Computed values

HSE06 on r2SCAN geometries gives an In atom (neighbours O at 2.06, 2.11, 2.12, 2.13 and 2.13 Å; nearest metal In at 3.19 Å; 3.07 Å from the defect) at interstitial H (charge 0; as H on metal; nearest metals Zn at 1.7 Å, In at 2.2 Å, Zn at 2.5 Å, Ga at 2.8 Å and In at 3.1 Å) in amorphous InGaZnO4 of low density (5.24 g/cm³) (remark: a learned potential made the glass; the structure isn't a minimum in HSE06; this method's Ga and In couplings were 30 to 70% too small in two measured radicals; the isotropic part lacks core polarization; this form is never the stable one in HSE06) an isotropic ¹¹⁵In hyperfine coupling of -36.7 MHz, a principal ¹¹⁵In hyperfine value (smallest in size) of -36.1 MHz, a principal ¹¹⁵In hyperfine value (middle in size) of -36.8 MHz and a principal ¹¹⁵In hyperfine value (largest in size) of -37.1 MHz. GGA-PBEsol predicts that a 2-atom W cluster on bare Si(100), with buckled dimers (p(2×2)) (unreacted with the surface) (remark: the same calculation in r2SCAN+rVV10 missed its lab check; may include a change of the surface itself; an atom lies within the surface; rests on an intact structure that is metastable against reacting with the surface) has an energy of the heaped or upright form less the flat-lying form of 1.36 eV.